Computed values

A neutral Ru-site vacancy in tetragonal Ge2PdRuSr (I-4m2, #119) (25-atom supercell) was studied in r2SCAN-L, where its density of states within about 0.4 eV of the Fermi level equals 0.410 states/eV per atom.
Within HISS, a neutral Ga-site vacancy in tetragonal GaNiSc2 (P4/mmm, #123) (32-atom supercell) is found to have a density of states within about 0.4 eV of the Fermi level of 0.436 states/eV per atom.
Within HSE06, Ni substituting for Ru in Mg3Ru2Ga3 (P-62m) (1 in 6) is found to have a density of states within about 0.4 eV of the Fermi level of 0.358 states/eV per atom.
Within r2SCAN+SOC, trigonal ordered W1.5Mo0.5SiC3 (P3m1, #156) is found to have a density of states within about 0.4 eV of the Fermi level of 0.456 states/eV per atom.
A neutral Ni-site vacancy in cubic In2NNi6 (Fm-3m, #225) (36-atom supercell) was studied in mBEEF (remark: doubtful: the average over energy may be far from the value at the Fermi level itself, and can even change the other way), where its density of states within about 0.4 eV of the Fermi level equals 0.558 states/eV per atom.
Neutral Ca on the In site in hexagonal CaIn3 (P63/mmc, #194) (24-atom supercell) was studied in PBEsol, where its density of states within about 0.4 eV of the Fermi level equals 0.511 states/eV per atom.
LaZr7Si4 (Immm) (close pair) was studied in PBEsol, where its density of states within about 0.4 eV of the Fermi level equals 0.767 states/eV per atom and its interaction energy of the pair (negative for attraction) equals -0.166 eV.
Within BEEF-vdW, tetragonal AgBaPb6 (P4/mmm, #123) is found to have a density of states within about 0.4 eV of the Fermi level of 0.403 states/eV per atom.
Within WC, Ni incorporated on the vanadium sublattice in tetragonal H4HfV2 (I41/a, #88) (25% Ni substitution) is found to have a density of states within about 0.4 eV of the Fermi level of 0.467 states/eV per atom.
Within r2SCAN, Ta2W2S7Se (Cm) is found to have a density of states within about 0.4 eV of the Fermi level of 0.265 states/eV per atom.
Hf incorporated on the Ti sublattice (site 1 of 2) in tetragonal ordered TiTa0.5Nb0.5C2 (P4mm, #99) (substituted fraction x = 1/8) was studied in r2SCAN+SOC, where its density of states within about 0.4 eV of the Fermi level equals 0.265 states/eV per atom.
Within r2SCAN, a neutral O-site vacancy (site 1 of 4) in orthorhombic AlLaO6Ti2 (Pmc21, #26) (40-atom supercell) is found to have a density of states within about 0.4 eV of the Fermi level of 0.467 states/eV per atom.
Within LDA (VWN), face-centered cubic actinium is found to have a density of states within about 0.4 eV of the Fermi level of 1.679 states/eV per atom.
Pd incorporated on the Co sublattice in tetragonal BCaCo2P (I4mm, #107) (substituted fraction x = 1/10) was studied in r2SCAN+rVV10, where its density of states within about 0.4 eV of the Fermi level equals 0.397 states/eV per atom.
hexagonal GeRu3Si2Ta3 (P-62m, #189) was studied in LAK, where its density of states within about 0.4 eV of the Fermi level equals 0.518 states/eV per atom.
monoclinic AlGa2In3Te6 (Cm, #8) was studied in PBEsol, where its density of states within about 0.4 eV of the Fermi level equals 0.390 states/eV per atom and its energy of mixing from In2GaTe3 and Al2GaTe3 in the C2/m structure equals -0.442 meV/atom.
triclinic CHf3N6Zr4 (P1, #1) was studied in HSE06, where its density of states within about 0.4 eV of the Fermi level equals 0.248 states/eV per atom.
Within r2SCAN, trigonal Au3Cu2 (P-3m1, #164) is found to have a density of states within about 0.4 eV of the Fermi level of 0.305 states/eV per atom.
A neutral Al vacancy (site 3 of 5) in La2AgAl7 (P-4m2) (40-atom cell) was studied in PBEsol, where its density of states within about 0.4 eV of the Fermi level equals 0.333 states/eV per atom.
Within r2SCAN, trigonal B6HfV2 (P-31m, #162) is found to have a density of states within about 0.4 eV of the Fermi level of 0.391 states/eV per atom.
Within MS-PBEl, Pd substituting for Cu (site 2 of 5) in SrZrCu10 (Pmmm) (1 in 20) is found to have a density of states within about 0.4 eV of the Fermi level of 0.516 states/eV per atom.
Within PBEsol, trigonal O9Sr3Ta2Ti (P-3m1, #164) is found to have a density of states within about 0.4 eV of the Fermi level of 0.224 states/eV per atom.
Within PBEsol, a neutral Bi-site vacancy in tetragonal BiScZr (I4/mmm, #139) (30-atom supercell) is found to have a density of states within about 0.4 eV of the Fermi level of 1.033 states/eV per atom.
Within LDA, a neutral Pt-on-Bi antisite in PtBiSb (P213) (24-atom cell) is found to have a density of states within about 0.4 eV of the Fermi level of 0.337 states/eV per atom.